YGaN₂ (P3m1) | PET-OMAD-S (machine-learned potential) | formation energy: -0.94 eV per atom